DFT results

formula, space group, case, method, remark, result, measured
monoclinic Ge3SnSi2N8, Pm, -, PBEsol+D3, -, Ge3Si3N8–Ge3Sn3N8 mixing energy (Pm endmembers as reference) 42.06 meV/atom, -
trigonal Cd6S3Te2Se, P31m, -, PBE, -, average electron effective mass 0.07 m_e, -
In2GaSb3, P3m1, "(11-20) surface, 9.0 Å film", PBEsol, -, calculated lowest direct bandgap 0.840 eV, -
rock-salt SnSe, Fm-3m, "(001) surface, 11.9 Å film", PET-MAD-S 1.6 (machine-learned potential), -, E_surf 0.12 J/m2, -
GaS, P63mc, -, PBE+D3(BJ), -, ΔE_f -0.74 eV/atom, "GaS (P63/mmc): formation enthalpy -46.4 kcal/mol (298 K, combustion calorimetry)"
LaYO3, P3m1, "neutral Y-on-La antisite, under +2% of biaxial strain in the (0001) plane, 30-atom cell, from the pure elements", r2SCAN, doubtful: it includes the strain energy of another functional's geometry, E_f -0.38 eV, -
KRb2Bi, F-43m, -, r2SCAN, -, crystallographic density D_x 4.017 g/cm3; avg. NN distance r_NN 3.831 Å; cell parameter a 8.848 Å; average distance from Rb to its 8 nearest neighbors 3.831 Å; average distance from K to its 8 nearest neighbors 3.831 Å, -
(010) orthorhombic CoFe surface, Cmmm, 4.0 Å thin film, PET-OMat-S (machine-learned potential), -, E_surf 2.28 J/m2, -
Sn2GeS2Se4, -, "As substituting for Se (site 1 of 4) in a sheet, 25% As", PBEsol, doubtful, workfunction 4.62 eV, -
trigonal AuCu5Sn6, P-3m1, "point defect In_Sn (site 3 of 3), doped with 16.7% indium", PBE, -, cell parameter a 4.212 Å; lattice constant c 15.57 Å; average distance from the dopant site to its 6 nearest neighbors 2.788 Å; relative change in mean atomic volume -0.773 %, -
trigonal PtCuAl3, P-3m1, "point defect V_Cu (q = 0), simulation box of 30 atoms", PBE, -, average outward movement of the atoms coordinating the defect site -0.044 Å; max. displacement of host atoms 0.098 Å, -
FeNi, R-3m, "neutral Fe vacancy, 32-atom cell, Ni-rich", PBEsol, -, E_f 1.93 eV, -
Ruddlesden–Popper Li2SrNb2O7, Cmcm, "point defect N_O (site 1 of 4), on 1 of 14 sublattice sites", HSE06, -, calculated HOMO-LUMO energy gap ΔE_HL 1.037 eV; total magnetic moment per cell 1 Bohr magnetons; maximum atom-resolved spin moment 0.514 Bohr magnetons, -
(11-20) trigonal In3As2Sb surface, P3m1, 6.6 Å thin film, PBEsol, -, avg. NN distance r_NN 2.665 Å; slab thickness d between the centres of the outermost atoms 5.237 Å; minimum interatomic distance 2.617 Å, -
orthorhombic Ni2Cu3Ag, Amm2, -, r²SCAN+rVV10, doubtful: it includes the strain energy of another functional's geometry, ΔE_f 0.13 eV/atom, -
monoclinic Ag5CuSn2, Pm, "point defect In_Sn (site 2 of 2), on 1 of 8 sublattice sites", PBEsol, -, energy of substitution -0.16 eV, -